DFT results

| Compound | Case | Functional | Remark | Result |
|---|---|---|---|---|
| amorphous SiO2 surface with an OH density of 4.1 nm⁻² | reaction O-H* + Ru(dmpd)2 → O-Ru(dmpd)* + Hdmpd (Ru(dmpd)2 = bis(2,4-dimethylpentadienyl)ruthenium) at a full inhibitor layer of (dimethylamino)trimethylsilane (bound by SiMe3(NMe2) + H* → SiC3H9* + C2H7N; 2.8 per nm²), less one molecule per cell,, 10 Pa gas pressure, 1.45 nm² cell | transition-state theory on r²SCAN+rVV10 | not checked against measurements; one patch of a glass that a learned potential made; the slab has a lower form; with estimated vibrations | Arrhenius activation energy for reaction from the adsorbed state (250 °C) 1.34 eV; lg(A/s⁻¹) for the forward reaction of the adsorbed reactant, T = 250 °C 13.9; lg(k/s⁻¹) for the reaction starting from the adsorbed state, 250 °C 0.9; log10 of the backward rate constant (s⁻¹) at 250 °C 8.8; log10 of the reaction probability per impingement at T = 250 °C -11.9 |
| bare Ru(0001) slab | reaction TiCl4 → TiCl4* (between the inhibitors) at a full inhibitor layer of butanethiol (bound by BuSH → C4H9S* + ½ H2; 5.7 per nm²), less one molecule per cell,, 10 Pa gas pressure, 1.57 nm² cell | transition-state theory on r²SCAN+rVV10 | not checked against measurements; each molecule is taken to wait as the bound ion; from a constrained structure, not a true saddle; the adsorbed precursor is ionized, so this holds only at about one per cell; the inhibitors move aside, over an unknown barrier; the top may be a constrained point on the way into the layer; with estimated vibrations | Arrhenius activation energy for reaction from the adsorbed state (250 °C) 0.79 eV; lg(A/s⁻¹) for the forward reaction of the adsorbed reactant, T = 250 °C 12.1; lg(k/s⁻¹) for the reaction starting from the adsorbed state, 250 °C 4.5 |
| a-Si3N4 with an areal density of 4.3 per nm² for NH2 and 4.3 per nm² for NH | reaction N-H* + MoCp2H2 → N-MoH2(C5H5)* + CpH (MoCp2H2 = bis(cyclopentadienyl)dihydridomolybdenum), 10 Pa gas pressure, 1.16 nm² cell | transition-state theory on ωB97M-V//r²SCAN+rVV10 | r2SCAN+rVV10 missed its lab check on sticking probabilities; its edge-sharing tetrahedra may be unusually reactive; one patch of a glass that a learned potential made; the slab has a lower form | Arrhenius activation energy for reaction from the adsorbed state (250 °C) 2.60 eV; lg(k/s⁻¹) for the reaction starting from the adsorbed state, 250 °C -13.4; log10 of the backward rate constant (s⁻¹) at 250 °C 4.2; log10 of the reaction probability per impingement at T = 250 °C -22.5 |
| amorphous Al2O3 with 7.2 OH per nm² | reaction [CH3O3S]* + MoCl5 → Cl* + [CH3O3S]MoCl4 at a full inhibitor layer of methanesulfonic acid (bound by MeSO3H + OH* → CH3SO3* + H2O; 3.6 per nm²), 1.11 nm² cell, gas at 10 Pa | transition-state theory on r²SCAN+rVV10 | not checked against measurements; from a constrained structure, not a true saddle; one patch of a glass that a learned potential made; the slab has a lower form; the true top may be higher; with estimated vibrations | Arrhenius activation energy for reaction from the adsorbed state (400 °C) 1.39 eV; lg(A/s⁻¹) for the forward reaction of the adsorbed reactant, T = 400 °C 13.2; lg(k/s⁻¹) for the reaction starting from the adsorbed state, 400 °C 2.8; log10 of the reaction probability per impingement at T = 400 °C -8.8 |